DFT results

Within SevenNet-0 (machine-learned potential), Al$_2$AsSb [R3m] is found to have a softest optical mode frequency at q = 0 (negative if unstable) of 67.51 cm^-1. A sheet of ScSbSe2Te was studied in PBEsol, where its softest optical mode frequency at q = 0 (negative if unstable) equals 51.36 cm^-1. Within PET-OMAD-S+D3(BJ) (machine-learned potential), 3R-tungsten disulfide (pressurized to 1 GPa) is found to have a softest optical mode frequency at q = 0 (negative if unstable) of 293.0 cm^-1. Within PET-MAD-S 1.6 (machine-learned potential), Li$_2$GeMoS$_6$ [R$\bar{3}$] is found to have a softest optical mode frequency at q = 0 (negative if unstable) of -122.5 cm^-1. Within PBE+U, Ti$_2$CaPbO$_6$ [I$\bar{4}$2m] is found to have a softest optical mode frequency at q = 0 (negative if unstable) of -69.08 cm^-1. Ge3Si [P-4m2] (+3% shear strain between [100] and [001]) was studied in PBE, where its softest optical mode frequency at q = 0 (negative if unstable) equals 85.01 cm^-1. Si$_3$C [P$\bar{4}$m2] (biaxial ε$_∥$ = +2.4%, (001) plane) was studied in SevenNet-0 (machine-learned potential) (remark: doubtful: it relaxed to a cell whose proportions differ from the given one's by over 8%), where its softest optical mode frequency at q = 0 (negative if unstable) equals 224.0 cm^-1. Co$_8$Ta$_3$Ti [P$\bar{4}$m2] was studied in MACE-MPA-0 (machine-learned potential), where its softest optical mode frequency at q = 0 (negative if unstable) equals 53.12 cm^-1. AgNi$_3$ [Cmmm] was studied in PBE, where its softest optical mode frequency at q = 0 (negative if unstable) equals 98.35 cm^-1. InGaAl2N4 [P-42m] was studied in MACE-MPA-0+D3(BJ) (machine-learned potential), where its softest optical mode frequency at q = 0 (negative if unstable) equals 152.3 cm^-1. Within PBE+D3(BJ), hexagonal indium nitride is found to have a softest optical mode frequency at q = 0 (negative if unstable) of 82.29 cm^-1. magnesium tin nitride [P3m1] (pressurized to 20 GPa) was studied in PBEsol, where its softest optical mode frequency at q = 0 (negative if unstable) equals 110.0 cm^-1. Within PBEsol, InScN$_2$ [R$\bar{3}$m] (biaxial ε$_∥$ = +2.4%, (0001) plane) is found to have a softest optical mode frequency at q = 0 (negative if unstable) of 124.2 cm^-1. Sn$_2$TiBa$_3$O$_9$ [P$\bar{3}$m1] was studied in SevenNet-l3i5 (machine-learned potential), where its softest optical mode frequency at q = 0 (negative if unstable) equals 90.78 cm^-1. gray antimony (Sb) (pressurized to 1.5 GPa) was studied in r2SCAN, where its softest optical mode frequency at q = 0 (negative if unstable) equals 100.8 cm^-1. Within RPBE, hcp lithium metal is found to have a softest optical mode frequency at q = 0 (negative if unstable) of 133.1 cm^-1. Within PBEsol, TiGeO$_4$ [P2$_1$/c] ([100] axis strained by -4.5%, remaining dimensions unchanged) is found to have a softest optical mode frequency at q = 0 (negative if unstable) of 76.11 cm^-1, an average high-frequency dielectric constant of 6.071 and a directionally averaged long-wavelength refractive index of 2.464. W2SSeTe2 [P3m1] (biaxially strained by -1.5% in the (0001) plane) was studied in SevenNet-0+D3(BJ) (machine-learned potential), where its softest optical mode frequency at q = 0 (negative if unstable) equals 15.22 cm^-1. Pb$_2$SSe [R$\bar{3}$m] (biaxial ε$_∥$ = +1.5%, (0001) plane) was studied in PBE, where its softest optical mode frequency at q = 0 (negative if unstable) equals -27.68 cm^-1. Within PET-MAD-S 1.6+D3(BJ) (machine-learned potential), indium monosulfide [P$\bar{6}$m2] (biaxial ε$_∥$ = +1.5%, (0001) plane) is found to have a softest optical mode frequency at q = 0 (negative if unstable) of 23.03 cm^-1. Within SevenNet-l3i5 (machine-learned potential), MnAg2Sn [Fm-3m] is found to have a softest optical mode frequency at q = 0 (negative if unstable) of 62.80 cm^-1. Al3InAs4 [P-43m] was studied in PET-MAD-S 1.6 (machine-learned potential), where its softest optical mode frequency at q = 0 (negative if unstable) equals 73.45 cm^-1. NbN [I41md] was studied in PBEsol, where its softest optical mode frequency at q = 0 (negative if unstable) equals 220.4 cm^-1. Within MACE-MPA-0 (machine-learned potential), CuAgHf$_4$ [C2/m] is found to have a softest optical mode frequency at q = 0 (negative if unstable) of 45.24 cm^-1.